Calculated properties

According to r²SCAN, an O atom (bonded to 2 In and 1 Ga; 2.90 Å from the defect) at an O vacancy holding one H (charge -1; as H on metal; the missing O was bonded to 1 In and 2 Ga; nearest metals In at 1.8 Å, Ga at 1.8 Å, Ga at 2.4 Å, Zn at 2.8 Å and In at 2.9 Å) in a-In–Ga–Zn–O with cation ratio In:Ga:Zn = 2:3:1 (remark: such values missed their lab check; a learned potential made the glass; metals trap two of the electrons, and in HSE06 such forms are almost never as stable as charge +1) has an electric quadrupole coupling constant C_Q of the O-17 nucleus of 5.48 MHz and a quadrupolar asymmetry parameter η$_Q$ of 0.20. According to r²SCAN, an O atom (bonded to 2 In and 1 Ga at 1.90 to 2.13 Å) in a-In–Ga–Zn–O with cation ratio In:Ga:Zn = 3:2:1 (pristine, quenched model 5) (remark: such values missed their lab check; a learned potential made the glass) has an electric quadrupole coupling constant C_Q of the O-17 nucleus of 5.11 MHz and a quadrupolar asymmetry parameter η$_Q$ of 0.36. According to HSE06 on r2SCAN geometries, an O atom (bonded to 3 In; 2.85 Å from the defect) at an O vacancy (charge 0; the missing O was bonded to 2 In and 1 Ga; nearest metals Ga at 1.5 Å, In at 1.9 Å, In at 2.4 Å, In at 3.2 Å and Ga at 3.3 Å) in amorphous In-Ga oxide (In:Ga = 2:1) (remark: such values missed their lab check; a learned potential made the glass) has an electric quadrupole coupling constant C_Q of the O-17 nucleus of 4.96 MHz. At the r²SCAN level, an O atom (bonded to 1 Ga and 2 Zn; 3.10 Å from the defect) at an O vacancy (charge 0; the missing O was bonded to 2 Ga and 2 Zn; nearest metals Ga at 1.5 Å, Zn at 1.5 Å, Ga at 1.9 Å, Zn at 2.9 Å and Ga at 3.5 Å) in amorphous Ga-Zn oxide (Ga:Zn = 1:2) (remark: such values missed their lab check; a learned potential made the glass) shows an electric quadrupole coupling constant C_Q of the O-17 nucleus of 4.63 MHz and a quadrupolar asymmetry parameter η$_Q$ of 0.60. According to LAK on r2SCAN geometries, an O atom (bonded to 2 In and 2 Zn; 3.41 Å from the defect) at an O vacancy with one H 4.2 Å away (charge -1; as H on metal; the missing O was bonded to 1 In and 2 Ga; the metals nearest to the vacant site are Zn at 1.7 Å, In at 1.8 Å, In at 2.3 Å, In at 2.4 Å and Ga at 3.5 Å) in amorphous In-Ga-Zn oxide (In:Ga:Zn = 4:1:1) (remark: such values missed their lab check; a learned potential made the glass; metals trap two of the electrons, and in HSE06 such forms are almost never as stable as charge +1) has an electric quadrupole coupling constant C_Q of the O-17 nucleus of 2.49 MHz. According to HSE06 on r2SCAN geometries, an O atom (bonded to 2 Ga and 1 Zn; 3.38 Å from the defect) at an O vacancy holding one H (charge -1; as H on metal; the missing O was bonded to 1 Ga and 2 Zn; nearest metals Zn at 1.5 Å, Zn at 2.1 Å, Ga at 2.7 Å, Ga at 2.9 Å and Ga at 3.4 Å) in amorphous Ga-Zn oxide (Ga:Zn = 1:1) (remark: such values missed their lab check; a learned potential made the glass; metals trap two of the electrons) has an electric quadrupole coupling constant C_Q of the O-17 nucleus of 5.24 MHz. At the r²SCAN level, an O atom (bonded to 1 Ga and 2 Zn; 2.82 Å from the defect) at an O vacancy with one H 2.8 Å away (charge -1; as H on metal; the missing O was bonded to 2 In, 1 Ga and 1 Zn; the metals nearest to the vacant site are In at 1.5 Å, In at 2.1 Å, Zn at 2.2 Å, Ga at 2.2 Å and Ga at 3.4 Å) in a-In–Ga–Zn–O with cation ratio In:Ga:Zn = 3:1:2 (remark: such values missed their lab check; a learned potential made the glass; metals trap two of the electrons, and in HSE06 such forms are almost never as stable as charge +1) shows an electric quadrupole coupling constant C_Q of the O-17 nucleus of 5.01 MHz and a quadrupolar asymmetry parameter η$_Q$ of 0.85. At the HSE06 on r2SCAN geometries level, an O atom (bonded to 2 Ga and 1 Zn; 3.57 Å from the defect) at interstitial H (charge -1; as a hydroxyl; nearest metals Ga at 2.5 Å, Ga at 2.5 Å, Ga at 2.6 Å, Ga at 3.0 Å and Ga at 3.1 Å) in amorphous Ga-Zn mixed oxide with a molar Ga-to-Zn ratio of 2:1 (remark: such values missed their lab check; a learned potential made the glass; metals trap two of the electrons; includes a lasting rearrangement of the glass) shows an electric quadrupole coupling constant C_Q of the O-17 nucleus of 5.57 MHz. At the HSE06 on r2SCAN geometries level, an O atom (bonded to 1 In and 2 Ga at 1.82 to 2.05 Å) in amorphous In-Ga-Zn oxide (In:Ga:Zn = 1:2:1) (defect-free, quenched sample 7) (remark: such values missed their lab check; a learned potential made the glass) shows an electric quadrupole coupling constant C_Q of the O-17 nucleus of 4.06 MHz. According to HSE06 on r2SCAN geometries, an O atom (bonded to 3 Ga; 3.81 Å from the defect) at interstitial H (charge -1; as a hydroxyl; nearest metals Ga at 2.4 Å, Ga at 2.5 Å, Ga at 2.6 Å, Ga at 3.1 Å and Ga at 3.2 Å) in amorphous Ga-Zn mixed oxide with a molar Ga-to-Zn ratio of 5:1 (remark: such values missed their lab check; a learned potential made the glass; metals trap two of the electrons; includes a lasting rearrangement of the glass) has an electric quadrupole coupling constant C_Q of the O-17 nucleus of 6.33 MHz. According to r²SCAN, an O atom (bonded to 2 In and 1 Ga at 1.85 to 2.07 Å) in amorphous In-Ga oxide (In:Ga = 1:2) (defect-free, quenched sample 3) (remark: such values missed their lab check; a learned potential made the glass) has an electric quadrupole coupling constant C_Q of the O-17 nucleus of 4.50 MHz and a quadrupolar asymmetry parameter η$_Q$ of 0.17. According to r²SCAN, an O atom (bonded to 2 In and 1 Ga; 3.40 Å from the defect) at an O vacancy (charge +2; the missing O was bonded to 3 In; nearest metals In at 2.4 Å, In at 2.5 Å, In at 3.0 Å, Zn at 3.1 Å and In at 3.2 Å) in a-In–Ga–Zn–O with cation ratio In:Ga:Zn = 3:1:1 (remark: such values missed their lab check; a learned potential made the glass) has an electric quadrupole coupling constant C_Q of the O-17 nucleus of 5.49 MHz and a quadrupolar asymmetry parameter η$_Q$ of 0.29. At the LAK on r2SCAN geometries level, an O atom (bonded to 4 Zn; 2.92 Å from the defect) at an O vacancy (charge +2; the missing O was bonded to 1 Ga and 2 Zn; nearest metals Zn at 2.2 Å, Zn at 2.3 Å, Ga at 2.7 Å, Ga at 3.1 Å and Zn at 3.3 Å) in amorphous Ga-Zn mixed oxide with a molar Ga-to-Zn ratio of 1:5 (remark: such values missed their lab check; a learned potential made the glass; includes a lasting rearrangement of the glass) shows an electric quadrupole coupling constant C_Q of the O-17 nucleus of 4.25 MHz. At the HSE06 on r2SCAN geometries level, an O atom (bonded to 3 In and 1 Zn; 3.17 Å from the defect) at an O vacancy (charge +2; the missing O was bonded to 3 In and 1 Zn; nearest metals Zn at 2.0 Å, In at 2.4 Å, In at 2.5 Å, In at 2.6 Å and In at 3.3 Å) in amorphous In-Zn oxide (In:Zn = 2:1) (remark: such values missed their lab check; a learned potential made the glass; the sign means little, as η is near 1) shows an electric quadrupole coupling constant C_Q of the O-17 nucleus of 1.61 MHz. At the r²SCAN level, an O atom (bonded to 1 In, 1 Ga and 1 Zn at 1.88 to 2.05 Å) in InGaZnO$_4$ quenched into the amorphous state at 3 K ps⁻¹ (pristine, quenched model 6) (remark: such values missed their lab check; a learned potential made the glass) shows an electric quadrupole coupling constant C_Q of the O-17 nucleus of 5.92 MHz and a quadrupolar asymmetry parameter η$_Q$ of 0.40. According to HSE06 on r2SCAN geometries, an O atom (bonded to 3 Ga at 1.87 to 2.02 Å) in a-In–Ga–Zn–O with cation ratio In:Ga:Zn = 1:4:1 (pristine, quenched model 5) (remark: such values missed their lab check; a learned potential made the glass) has an electric quadrupole coupling constant C_Q of the O-17 nucleus of 5.24 MHz. At the r²SCAN level, an O atom (bonded to 4 Zn; 3.30 Å from the defect) at an O vacancy (charge +2; the missing O was bonded to 1 In and 3 Zn; nearest metals Zn at 1.8 Å, In at 2.5 Å, Zn at 2.5 Å, Zn at 2.6 Å and In at 3.3 Å) in amorphous In-Zn mixed oxide with a molar In-to-Zn ratio of 1:2 (remark: such values missed their lab check; a learned potential made the glass; includes a lasting rearrangement of the glass; the sign means little, as η is near 1) shows an electric quadrupole coupling constant C_Q of the O-17 nucleus of 1.84 MHz and a quadrupolar asymmetry parameter η$_Q$ of 0.91. According to HSE06 on r2SCAN geometries, an O atom (bonded to 2 In and 2 Zn; 3.84 Å from the defect) at an O vacancy with one H 4.0 Å away (charge -1; as H on metal; the missing O was bonded to 4 Zn; the metals nearest to the vacant site are In at 1.9 Å, Zn at 2.0 Å, Zn at 2.0 Å, Zn at 2.0 Å and In at 3.2 Å) in amorphous In-Zn mixed oxide with a molar In-to-Zn ratio of 1:5 (remark: such values missed their lab check; a learned potential made the glass; it may ionize in a larger cell; metals trap two of the electrons, and in HSE06 such forms are almost never as stable as charge +1) has an electric quadrupole coupling constant C_Q of the O-17 nucleus of -3.07 MHz. At the r²SCAN level, an O atom (bonded to 2 In and 1 Ga at 1.89 to 2.19 Å) in amorphous In-Ga oxide (In:Ga = 1:1) (defect-free, quenched sample 7) (remark: such values missed their lab check; a learned potential made the glass) shows an electric quadrupole coupling constant C_Q of the O-17 nucleus of 4.40 MHz and a quadrupolar asymmetry parameter η$_Q$ of 0.47. According to r²SCAN, an O atom (bonded to 3 In and 1 Ga; 3.02 Å from the defect) at an O vacancy with one H 2.3 Å away (charge -1; as H on metal; the missing O was bonded to 1 In, 1 Ga and 1 Zn; the metals nearest to the vacant site are Ga at 1.6 Å, In at 1.8 Å, Zn at 2.6 Å, Zn at 2.9 Å and Ga at 3.4 Å) in a-In–Ga–Zn–O with cation ratio In:Ga:Zn = 2:1:1 (remark: such values missed their lab check; a learned potential made the glass; metals trap two of the electrons, and in HSE06 such forms are almost never as stable as charge +1) has an electric quadrupole coupling constant C_Q of the O-17 nucleus of 1.76 MHz and a quadrupolar asymmetry parameter η$_Q$ of 0.55. At the HSE06 on r2SCAN geometries level, an O atom (bonded to 3 In and 1 Zn at 1.92 to 2.28 Å) in amorphous In-Zn mixed oxide with a molar In-to-Zn ratio of 1:3 (pristine, quenched model 7) (remark: such values missed their lab check; a learned potential made the glass) shows an electric quadrupole coupling constant C_Q of the O-17 nucleus of -1.85 MHz. At the HSE06 on r2SCAN geometries level, an O atom (bonded to 3 In at 2.11 to 2.17 Å) in a-In–Ga–Zn–O with cation ratio In:Ga:Zn = 10:1:1 (pristine, quenched model 7) (remark: such values missed their lab check; a learned potential made the glass; the sign means little, as η is near 1) shows an electric quadrupole coupling constant C_Q of the O-17 nucleus of 2.11 MHz. At the HSE06 on r2SCAN geometries level, an O atom (neighbours Ga at 1.85 Å (which has 3 O), Ga at 1.92 Å (4 O), Ga at 2.05 Å (5 O); 2.36 Å from the defect) at an O vacancy holding one H (charge +1; as H on metal; the missing O was bonded to 3 Ga; nearest metals Ga at 1.7 Å, Ga at 2.1 Å, Ga at 2.2 Å, Ga at 3.4 Å and Ga at 3.6 Å) in amorphous In-Ga mixed oxide with a molar In-to-Ga ratio of 1:5 (remark: such values missed their lab check; a learned potential made the glass; the structure isn't a minimum in HSE06) shows an electric quadrupole coupling constant C_Q of the O-17 nucleus of 6.82 MHz and a quadrupolar asymmetry parameter η$_Q$ of 0.73. At the LAK on r2SCAN geometries level, an O atom (neighbours Ga at 1.82 Å (which has 4 O), Zn at 1.91 Å (4 O), In at 2.17 Å (5 O); 2.77 Å from the defect) at interstitial H (charge -1; as H on metal; nearest metals In at 1.8 Å, Zn at 1.9 Å, Zn at 2.5 Å, Zn at 3.0 Å and Zn at 3.0 Å) in a-In–Ga–Zn–O with cation ratio In:Ga:Zn = 1:3:6 (remark: such values missed their lab check; a learned potential made the glass; usually not the lowest form at this charge) shows an electric quadrupole coupling constant C_Q of the O-17 nucleus of 4.18 MHz and a quadrupolar asymmetry parameter η$_Q$ of 0.29. At the HSE06 on r2SCAN geometries level, an O atom (bonded to 3 In; 3.81 Å from the defect) at an O vacancy holding one H (charge +1; as H on metal; the missing O was bonded to 3 In and 1 Zn; nearest metals In at 1.8 Å, In at 2.0 Å, Zn at 2.2 Å, In at 2.4 Å and In at 3.4 Å) in amorphous In-Zn mixed oxide with a molar In-to-Zn ratio of 5:1 (remark: such values missed their lab check; a learned potential made the glass; includes a lasting rearrangement of the glass) shows an electric quadrupole coupling constant C_Q of the O-17 nucleus of 5.66 MHz. According to LAK on r2SCAN geometries, an O atom (bonded to 3 In; 3.08 Å from the defect) at an O vacancy holding two H (charge +2; as one H on metal and a hydroxyl; the missing O was bonded to 3 In and 1 Zn; nearest metals Zn at 1.9 Å, In at 2.1 Å, In at 2.2 Å, Ga at 3.7 Å and In at 3.8 Å) in a-In–Ga–Zn–O with cation ratio In:Ga:Zn = 2:1:2 (remark: such values missed their lab check; a learned potential made the glass; the sign means little, as η is near 1) has an electric quadrupole coupling constant C_Q of the O-17 nucleus of -3.29 MHz. At the LAK on r2SCAN geometries level, an O atom (bonded to 2 In, 1 Ga and 1 Zn; 3.54 Å from the defect) at interstitial H (charge -1; as a hydroxyl; nearest metals Zn at 2.5 Å, Zn at 2.6 Å, In at 2.8 Å, Ga at 3.0 Å and In at 3.2 Å) in a-In–Ga–Zn–O with cation ratio In:Ga:Zn = 2:1:3 (remark: such values missed their lab check; a learned potential made the glass; it may ionize in a larger cell; metals trap two of the electrons, and in HSE06 such forms are almost never as stable as charge +1; includes a lasting rearrangement of the glass) shows an electric quadrupole coupling constant C_Q of the O-17 nucleus of 2.34 MHz. According to HSE06 on r2SCAN geometries, an O atom (bonded to 1 In, 1 Ga and 1 Zn; 3.94 Å from the defect) at an O vacancy holding one H (charge +1; as H on metal; the missing O was bonded to 3 In; nearest metals In at 2.1 Å, In at 2.3 Å, In at 2.5 Å, Zn at 3.4 Å and In at 3.5 Å) in amorphous In-Ga-Zn oxide (In:Ga:Zn = 5:1:6) (remark: such values missed their lab check; a learned potential made the glass) has an electric quadrupole coupling constant C_Q of the O-17 nucleus of 2.78 MHz. At the HSE06 on r2SCAN geometries level, an O atom (bonded to 2 In and 1 Ga; 3.21 Å from the defect) at an O vacancy with one H 4.3 Å away (charge -1; as H on metal; the missing O was bonded to 2 In and 2 Zn; the metals nearest to the vacant site are In at 1.7 Å, Zn at 1.9 Å, Zn at 2.0 Å, Zn at 2.6 Å and Zn at 3.3 Å) in a-In–Ga–Zn–O with cation ratio In:Ga:Zn = 1:1:2 (remark: such values missed their lab check; a learned potential made the glass; it may ionize in a larger cell; metals trap two of the electrons, and in HSE06 such forms are almost never as stable as charge +1; includes a lasting rearrangement of the glass) shows an electric quadrupole coupling constant C_Q of the O-17 nucleus of 3.37 MHz. According to HSE06 on r2SCAN geometries, an O atom (bonded to 4 In; 3.96 Å from the defect) at interstitial H (charge -1; as a hydroxyl; nearest metals In at 2.5 Å, In at 2.5 Å, In at 2.6 Å, In at 2.8 Å and In at 3.2 Å) in amorphous In-Ga mixed oxide with a molar In-to-Ga ratio of 3:1 (remark: such values missed their lab check; a learned potential made the glass; metals trap two of the electrons, and in HSE06 such forms are almost never as stable as charge +1; includes a lasting rearrangement of the glass) has an electric quadrupole coupling constant C_Q of the O-17 nucleus of -2.26 MHz. According to HSE06 on r2SCAN geometries, an O atom (bonded to 1 In and 2 Zn at 1.91 to 2.11 Å) in amorphous In-Zn mixed oxide with a molar In-to-Zn ratio of 1:1 (pristine, quenched model 5) (remark: such values missed their lab check; a learned potential made the glass) has an electric quadrupole coupling constant C_Q of the O-17 nucleus of 4.64 MHz. At the HSE06 on r2SCAN geometries level, an O atom (bonded to 3 Ga; 3.35 Å from the defect) at an O vacancy (charge 0; the missing O was bonded to 3 Ga; nearest metals Ga at 1.4 Å, Ga at 1.5 Å, Ga at 2.8 Å, Ga at 3.2 Å and Ga at 3.3 Å) in Ga$_2$O$_3$ (amorphous) (remark: such values missed their lab check; a learned potential made the glass) shows an electric quadrupole coupling constant C_Q of the O-17 nucleus of 4.36 MHz.